Calculated properties

Formula, Space group, System, Functional, Remark, Result, experimental value
LiInTi₂O₆, R3, "neutral indium vacancy (V_In), 40-atom supercell, elemental reference states", PET-OMat-S (machine-learned potential), -, formation enthalpy 7.89 eV, -
D022 TaGa₃, -, "(100) face, 3.8-Å-thick slab", GGA-PBE, -, specific surface energy 1.49 J m⁻², -
WCr2P3, P-6m2, "neutral P vacancy (next to 6 Cr), 24-atom cell", GGA-PBEsol, -, N(E) within ~0.4 eV of EF 0.707 states/eV per atom, -
BiSb₃Se₂Te₄, Pm, "atomically thin sheet, number of layers: 1", PET-OMat-S+D3(BJ) (machine-learned potential), -, cleavage energy Ecl 0.40 J m⁻², -
wurtzite zinc monoselenide, -, "(101̄0) face, 3.4-Å-thick slab", PET-MAD-S 1.6 (machine-learned potential), -, specific surface energy 0.33 J m⁻², "ZnSe (F-43m): surface energy 0.6 J/m² ((110) face, fracture energy, fracture experiments)"
Ti3SnS8, P-3m1, "sheet, 2 layers", DFT-LDA, doubtful, N(E) within ~0.2 eV of EF 0.099 states/eV per atom, -
SnSi₅C₄Ge₂, P1, -, GGA-PBEsol, -, N(E) within ~0.4 eV of EF 0.193 states/eV per atom, -
Cd6S3TeSe2, P31m, -, GGA-PBE, -, computed minimum vertical band gap 0.512 eV, -
MgZrN₂, R3̄m, "(112̄0) face, 6.4-Å-thick slab", HSE06 hybrid DFT, -, computed minimum vertical band gap 2.632 eV, -
TaNbC, P3m1, -, GGA-PBEsol, -, volume per atom 13.7 Å³/atom, -
Sb₃GaSeS₃Te₂, Cm, -, r2SCAN+D3(BJ), -, average electron effective mass 0.30 m0, -
Nb6PtAu, Pm-3, -, PET-OMAD-S (machine-learned potential), -, "G_VRH 67.10 GPa; Hill-averaged Young's modulus 180.0 GPa; E_mix (ref. Nb₃Au and Nb₃Pt, both Pm3̄n) 0.085 meV per atom; Hill-averaged Poisson ratio 0.341; isotropic aggregate VP 4.911 km/s; S-wave velocity of the polycrystalline material 2.413 km/s", -
ScAlN₂, P3m1, "(112̄0) face, 8.3-Å-thick slab", revPBE, doubtful: it includes the strain energy of another functional's geometry, specific surface energy 1.25 J m⁻², -
Li₃Ga₂, R3̄m, "(0001) face, 13.8-Å-thick slab", GGA-PBEsol, -, specific surface energy 1.97 J m⁻², -
In2Te3, Immm, "neutral Te vacancy (site 1 of 4), 30-atom cell", GGA-PBE, -, average outward movement of the atoms coordinating the defect site -0.091 Å; largest host-atom relaxation distance 0.304 Å, -
ZrTiO4, P21/m, -, GGA-PBEsol, -, volume per atom 10.7 Å³/atom, -
plumbous oxide, -, atomically thin sheet, GGA-PBEsol, -, CBM depth below vacuum 2.07 eV, -
Na2MgS2, P-4m2, -, MACE-MPA-0 (machine-learned potential), -, volume per atom 25.7 Å³/atom, -
L12 Ni3Fe, Pm-3m, "(111) surface, 4.0 Å film", GGA-PBE, -, work function 5.01 eV, -
PrCuAl3, I4mm, -, PET-OMat-S (machine-learned potential), -, volume per atom 19.3 Å³/atom, -
CuPt-type Ga₂AsSb, -, -, PET-OMAD-S (machine-learned potential), -, volume per atom 25.6 Å³/atom, -
FeSi-type ruthenium monosilicide, -, "(001) face, 7.0-Å-thick slab", SevenNet-0 (machine-learned potential), -, specific surface energy 1.20 J m⁻², -
PbBiFeTiO₆, Imm2, -, GGA-PBEsol, -, largest atomic spin magnetic moment 3.862 Bohr magnetons, -
WSSe, P3̄m1, "atomically thin sheet, number of layers: 1", PBE+D3(BJ), doubtful, ionization potential (IP) 5.77 eV, -
HfMoSe₃Te, P3m1, -, SCAN, -, N(E) within ~0.4 eV of EF 0.332 states/eV per atom, -
Zn₂In₂Se₃S, P4/mmm, -, DFT-LDA, doubtful: the cell and its end members may not have kept one structure, "E_mix (ref. In₄Se₃S and Zn₄Se₃S, both Pm3̄m) 8.022 meV per atom", -
pyrite palladium diselenide, -, "rhodium replacing palladium (Rh_Pd), 1-in-8 replacement", GGA-PBEsol, -, ΔE_sub -0.52 eV, -
Ag3Ga, Pm-3m, "Zn substituting for Ga, 1 in 8", r2SCAN meta-GGA, -, a 4.072 Å; average bond length at the dopant site (12 nearest neighbors) 2.870 Å; relative change in mean atomic volume -0.538 %, -
cadmium(II) telluride, I4̄m2, "neutral tellurium vacancy (V_Te), (001)-oriented, in-plane biaxial strain of +0.75%, supercell size 32 atoms", HSE06@PBE, -, computed largest energy gap near the Fermi level 1.817 eV; computed electronic gap between occupied and empty levels 1.817 eV, "undoped CdTe (sphalerite, F-43m): band gap 1.5 eV (at Γ)"
Pt₅S₂Se₈, P1, "neutral platinum-on-selenium antisite defect (Pt_Se) (site 8 of 8), 30-atom supercell", rVV10, -, average outward movement of the atoms coordinating the defect site -0.044 Å; largest host-atom relaxation distance 0.200 Å, -
ZrCuSiP, P4/nmm, "(100) face, 7.1-Å-thick slab", GGA-PBEsol, -, average nearest-neighbour interatomic distance 2.417 Å; vertical distance between the film's topmost and bottommost nuclei 5.617 Å; minimum atomic pair distance r_min 2.260 Å, -
tetragonal zirconium(IV) oxide, -, -, GGA-PBEsol, doubtful: it includes the strain energy of another functional's geometry, formation enthalpy -3.53 eV/atom, ZrO2 (phase not stated): formation enthalpy -1101 kJ/mol (298 K)